We ran r2SCAN on B on Si's site next to F on O's site in α-quartz SiO2 (P3221) (charge 0, C1 symmetry, local vibrational mode: the 5th highest of 5, in a phonon gap) (remark: may lie within the host's longitudinal optical band) and found that its fraction of the mode's kinetic energy on a nearby Si atom (larger contribution of 2 such atoms) is 0.27, its fraction of the mode's kinetic energy on an O atom 1.37 Å from the defect's B (larger fraction of 2 such atoms) is 0.21, its mode kinetic energy fraction on the defect B is 0.17, its modal KE fraction (nearby Si, lower value of 2) is 0.15 and its KE(O)/KE(mode) for O at 1.37 Å from defect B (lower ratio of 2 such atoms) is 0.10.
When an O atom (bonded to 1 In, 2 Ga and 1 Zn; 3.66 Å from the defect) at interstitial H (charge -1; as a hydroxyl; nearest metals Ga at 2.2 Å, Zn at 2.3 Å, Ga at 2.7 Å, Ga at 2.7 Å and In at 3.0 Å) in InGaZnO₄ with an amorphous structure is calculated with HSE06 on r2SCAN geometries (remark: such values missed their lab check; a learned potential made the glass; metals trap two of the electrons, and in HSE06 such forms are almost never as stable as charge +1), the nuclear quadrupole coupling constant C_Q of ¹⁷O is 2.84 MHz.
When the reaction O-H* + O-HfBr3* → (O)2HfBr2* + HBr (later ligand exchange; following O-H* + HfBr4 → O-HfBr3* + HBr; the grafted Hf is bonded to two O and one OH of the surface) on hydroxylated m-HfO₂(1̄11) with 2.3 terminal and 2.3 bridging OH groups per nm² (1.31 nm² cell) is calculated with ωB97M-V//r2SCAN+rVV10 (remark: not checked against measurements), the reaction energy to infinitely separated products (best site among those sampled) is 2.03 eV.
When I substituting for one Cu atom at a depth of 3.7 Å in Cu(110) is calculated with RPBE on rescaled rev-vdW-DF2 geometries (remark: the same calculation in rev-vdW-DF2 missed its lab check on pure metals), the reaction energy for substituting I for Cu, consuming HI(g) and yielding ½ H₂(g) and Cu(s) is 2.81 eV.
We ran r2SCAN with HSE06 band edges on Si on the Al site (Si_Al) in α-AlF₃ (remark: this method missed its lab check) and found that its max. stable charge state q is 1 e and its lowest stable charge state is -1 e.
We ran CCSD(T)//ωB97X-D3(BJ) on H⁻ production by DEA to gas-phase SnH₃(SiH₃) with SnH₂(SiH₃) as the neutral fragment (remark: not checked against measurements) and found that its 0 K thermochemical threshold energy is 2.42 eV.
We ran RPBE//r2SCAN+rVV10 on the reaction SiMe3(NHSiMe3) → hmds* + H* (by N-H scission; SiMe3(NHSiMe3) = hexamethyldisilazane) on bare Ru(0001) (1.01 nm² cell) (remark: r2SCAN+rVV10 missed its lab check on barriers) and found that its barrier height measured from the adsorbed state is 1.97 eV and its saddle-point energy relative to the isolated reactants is 2.79 eV.
We ran r2SCAN+rVV10 on the clean NiAl(110) surface after uptake of 13.0 H atoms/nm² (0.92 nm² cell) and found that its back-bond scission count per cell is 0.0.
We ran ωB97M-V without VV10//ωB97X-D3(BJ) on gaseous HfBr2 (name: hafnium dibromide) (remark: spin-contaminated) and found that its dipole moment μ is 0.01 D.
When Te on the O site (Te_O) in monoclinic ZrO₂ (P2₁/c, no. 14) (in its lowest form at each charge) is calculated with r2SCAN (remark: not checked against measurements), the relaxation volume of the defect with charge +2, electron chemical potential at the VBM is 20.5 Å^3, the V_rel (q = +2, EF = CBM) is 20.8 Å^3, the dE_f/dε_∥ ((001) biaxial strain, tension positive, charge state +2, EF = E_VBM) is -286 meV/% and the strain sensitivity of the charged-state formation energy at the VBM, q = +2, uniaxial tensile stress along [100], signed per unit tensile strain is -133 meV/%.
We ran r2SCAN+rVV10 on the reaction Si-Si + HCl → Si-Cl + H-Si of one molecule with one Si-Si bond in hydrogenated amorphous silicon carbide (SiC:H) with 42% H (modelled as Si40C44H60) (at one 2.28 Å bond picked for a low transition state, with the attacked Si bonded to 2 C and 2 Si, and the leaving Si to 3 C and 1 Si at angles of 103°, 112° and 117° to the bond, before the molecule comes) (remark: the glass is a bond-switching model) and found that its net charge on the attacked Si by Bader partitioning is 1.65 e and its Bader charge of the leaving silicon is 1.74 e.
We ran PBEsol on B-doped, O-deficient anatase TiO₂ (2 B_Ti + 1 V_O in 12 f.u.) (lowest arrangement found, stress-free, space group P1, the ideal anatase cell's axes a ≤ b, single domain at 0 K and fixed strain) (remark: the same calculation in r2SCAN+rVV10 missed its lab check; the cell is polar, so this may be a frozen ferroelectric's response) and found that its smallest eigenvalue of the static dielectric tensor is 19.8, its median eigenvalue of the static permittivity tensor εs is 36.2 and its static dielectric constant κ along the highest-permittivity principal axis is 39.1.
We ran HSE06 (partly with r2SCAN force constants) + T-matrix and Boltzmann transport on Ca on Ga's site in zinc-blende GaAs (F-43m) (charge -1, no free-carrier scattering) (remark: the same calculation in r2SCAN missed its lab check on dopants that give free carriers; the defect's scattering is probably a little low; from a small supercell, whose images affect the defect strongly) and found that its defect concentration nd that lowers κL by 10% at 300 K is 3.4e+18 cm⁻³ and its defect concentration nd that lowers κL by 50% at 300 K is 8.7e+19 cm⁻³.
We ran r2SCAN+rVV10 on the reaction Si-C + H2 → Si-H + H-C of one molecule with one Si-C bond in amorphous Si-O-C network in which 9% of the atoms are C and none are H (model stoichiometry Si₄₂C₁₀O₆₄) (at one 1.89 Å bond picked as typical, with the attacked Si bonded to 3 O and 1 C, and the leaving C to 4 Si at angles of 107°, 114° and 117° to the bond) (remark: this method missed its lab check on reaction energies; the glass is a bond-switching model) and found that its reaction free energy (25 °C, 1 bar of each gas) is 2.15 eV, its reaction free energy (400 °C, 1 bar of each gas) is 2.67 eV and its reaction free energy (900 °C, 1 bar of each gas) is 3.37 eV.
We ran ωB97M-V//r2SCAN+rVV10 on WCl5 adsorbed on β-Si3N4(0001) with 6.0 F and 6.0 NH per nm² (coverage 0.67 per nm², intact) (remark: not checked against measurements) and found that its ΔE_ads (negative means binding) is -0.72 eV.
We ran a collision-limit estimate on ωB97M-V//PBE0-D3(BJ) on the gas-phase reaction ZnH(NMe2) → Zn(NMe2) + H (remark: not checked against measurements) and found that its log10 of the upper limit to the high-pressure-limit rate constant (s⁻¹) at 200 °C is -21.3, its log10 of the upper limit to the high-pressure-limit rate constant (s⁻¹) at 300 °C is -14.6 and its log10 of the upper limit to the high-pressure-limit rate constant (s⁻¹) at 400 °C is -9.9.
When the reaction MoO2Cl2 → MoO2Cl* + Cl* at a full inhibitor layer of acetylacetone (enol) (bound by Hacac → C5H7O2* + ½ H2; 3.4 per nm²) on clean TiN(100) surface (1.78 nm² cell) is calculated with optB88-vdW//r2SCAN+rVV10 (remark: not checked against measurements; the adsorbed precursor is ionized, so this holds only at about one per cell), the barrier height measured from the adsorbed state is 1.40 eV.
We ran rev-vdW-DF2 on the reaction BC* → B* + C* on Si-terminated tetragonal WSi2(112) (remark: this method missed its lab check; the surface itself rearranges) and found that its activation barrier relative to the adsorbed reactant is 1.81 eV.
We ran a mean-field microkinetic model on rev-vdW-DF2 (worse than guessing on published processes) on thermal ALD of rhodium films on the Rh(111) substrate by sequential exposures to [Rh(acac)3] and H₂O₂ (doses: 10 Pa for 2 s then 100 Pa for 10 s, with 5 s purges, acac: acetylacetonate) (remark: this model missed its lab check; the model has no sink for the precursor's carbon, so any that stays limits growth; no sign that the precursor is stable; rests on which adsorbates are assumed to crowd each other; the precursor may go on decomposing, so the real window may end far lower; the film may be impure) and found that its maximum ALD window temperature in a 50–400 °C scan is 400 °C.
We ran r2SCAN+rVV10 on the reaction Mo(C6H6)2 → Mo(C6H6)* + C6H6 at a full inhibitor layer of acetic acid (bound by AcOH + OH* → C2H3O2* + H2O; 5.4 per nm²), less one molecule per cell, on amorphous Al2O3 with 7.2 OH per nm² (1.11 nm² cell) (remark: an unconfirmed saddle; one patch of a glass that a learned potential made; the reference layer relaxed to a lower form; the slab has a lower form) and found that its QTAIM charge of the reacting O atom at the transition state is -1.50 e and its QTAIM charge of the reacting Mo atom at the transition state is 1.17 e.
When I⁻ production by DEA to gas-phase PbI₃ with PbI₂ as the neutral fragment is calculated with B2GP-PLYP-D3(BJ)//ωB97X-D3(BJ) (remark: not checked against measurements), the 0 K thermochemical threshold energy is -2.26 eV.
We ran r2SCAN+rVV10 on one antimony atom on an unsupported 1T-TiS₂ monolayer with two sulfur vacancies, one on each side, at the closest possible distance (where it lands) and found that its Bader charge of Sb is -0.05 e, its Hirshfeld-partitioned spin magnetization on Sb is 0.01 μB, its total magnetic moment is 2.96 μB, its minimum Sb–S distance is 2.56 Å and its minimum Sb–Ti distance is 2.83 Å.
We ran rev-vdW-DF2 on the reaction WH(Cp)* → WH* + (Cp)* on W(110) and found that its tungsten-carbon distance in the activated complex (bond being broken) is 3.48 Å, its absolute value of the transition-state imaginary frequency, frozen slab is 132 cm⁻¹, its transition-state net Bader charge of the adsorbate is -1.44 e and its ZPVE correction to the forward barrier height is -0.12 eV.
We ran r2SCAN ΔSCF on r2SCAN+rVV10 geometries on a Cl atom (in Cl4Mo; bonded to Mo, and to Mo of the surface) of reacted MoCl5 (split into Cl4Mo (on Mo and O) and Cl (on Mo)) on Mo(110)-(2×1)-O (θ = 1/2, 3-fold hollow sites) (coverage 0.89 per nm²) (remark: not checked against measurements; other products may be lower) and found that its Cl 2p3/2 binding energy plus the adsorbate-free surface's work function minus the 2p3/2 binding energy of Cl bonded to H in gaseous HCl is -3.68 eV, its Cl 2p3/2 initial-state shift vs. H-bound Cl in HCl(g), adsorbate-free surface work function added is 0.57 eV and its final-state term of ΔBE(Cl 2p3/2) vs. Cl bonded to H in gas-phase HCl, after adding the work function Φ of the adsorbate-free surface is -4.25 eV.